Ti(N(CH3)2)2Cl2 adsorbed on Al-terminated γ-TiAl(110) precovered with 3.7 CH3CH(CH2)CH3 per nm², 1.37 nm² surface supercell
functional: r2SCAN+rVV10//rev-vdW-DF2
remark: the same calculation in rev-vdW-DF2 missed its lab check on clean surfaces; the surface itself rearranges; may include a further rebuilding of the surface; the slab's lower magnetic state isn't used
adsorption energy E_ads (negative = bound): -0.56 eV

bare (10-10) face of AlN, O atom (bonded to C; one of 2 alike) of intact adsorbed Mo(CO)6, areal coverage of 1.08 per square nanometer
functional: HSE06 ΔSCF on r2SCAN+rVV10 geometries
remark: its lab check passed, but had no case like this; a bond of the surface opens
binding energy Eb of the oxygen 1s level with respect to the vacuum level of the surface without adsorbates (calibrated to one measured line): 537.18 eV

In-Ga-Zn oxide (amorphous, 2:3:1 metal atomic ratio), O atom (bonded to 3 In and 1 Ga at 2.11 to 2.26 Å), pristine structure from quench run 6
functional: HSE06 on r2SCAN geometries
remark: such values missed their lab check; a learned potential made the glass
¹⁷O NMR quadrupolar coupling parameter C_Q: 3.03 MHz

bare monoclinic HfO2(001), Cl atom (bonded to B, and to 2 Hf of the surface; one of 2 alike) of intact adsorbed BCl3, coverage 0.95 per nm²
functional: r2SCAN on r2SCAN+rVV10 geometries
remark: the surface is metastable, as it has a lower form; at best metastable, as a reacted form is lower; a bond of the surface opens
Cl Bader charge (ground state): -0.67 e
Q_Bader of Cl (final state, incl. core-hole charge): 0.01 e
screening electrons gained by the adsorbate with the core hole (Bader count, which overstates charge transfer): 0.22
peak-to-peak variation of the initial-state chlorine 2p3/2 shift among like atoms: 0.24 eV

gas-phase ligand exchange between TaI₅ and BCl₃ to form TaClI₄ and BCl₂I
functional: ωB97X-D3(BJ)
relative entropy ΔS of the singlet TS in step 2 of 2 at 298 K and 1 bar (separated reactants as zero): -167.3 J/(mol K)
change in zero-point energy from the free reactants to the transition state of step 2 of 2 on the singlet surface: -0.2 kJ/mol

Na₂Si₂O₅ (amorphous), reaction Na-O + NH3 → Na-NH2 + H-O of one molecule with one Na-O bond, for one 2.27 Å bond chosen for a low-energy transition state, attacked Na bonded to 4 O, leaving O bonded to 1 Si and 3 Na at 88°, 120° and 139° to that bond
functional: r2SCAN+rVV10
remark: this method missed its lab check on reaction energies; a learned potential made the glass; other bonds change too; the search is unsure in glasses with a metal; includes a lasting rearrangement of the glass
overall reaction energy from the free gas molecule and guest-free glass to the product (negative if downhill): 0.14 eV

AlF₃/α-AlF₃(01-12) with one AlF₃ unit added, ligand transfer F* + AlCl(CH3)2 → Cl* + AlF(CH3)2, which hands Cl to the added Al atom (originally bonded to 5 F), surface unit cell of 1.92 nm²
functional: transition-state theory on r2SCAN+rVV10
remark: this method missed its lab check on barriers; a higher saddle may lie on the way; a more strongly bound state lies off this path; the barrier may be largely the molecule's release from another site; the products lie above the transition state
base-10 logarithm of the forward rate constant in s⁻¹ at 150 °C, with the adsorbed state as the initial state: -8.1
base-10 logarithm of the forward rate constant in s⁻¹ at 250 °C, with the adsorbed state as the initial state: -3.9
base-10 logarithm of the forward rate constant in s⁻¹ at 350 °C, with the adsorbed state as the initial state: -1.0

a shorted capacitor of polar (Pca21) ZrO2 (001) between Ti-ended TiN(111) electrodes, 8 cation planes thick, rock-salt TiN strained to fit the film, abrupt single-domain model, polarization counted from cubic fluorite, with 1/2 O removed and 1/2 N added for each outermost cation at its top interface, polarized toward the top interface
functional: TASK on r2SCAN+rVV10 geometries
remark: not checked against measurements; a band edge is near the Fermi level in r2SCAN+rVV10, so carriers may spill into the film; electrons in the film probably pin an interface's barrier; a band edge is near the Fermi level in r2SCAN+rVV10, so carriers may spill into the film in the reference capacitor; electrons in the film probably pin an interface's barrier in the reference capacitor
top-interface CBO shift from the stoichiometric-interface value: -0.12 eV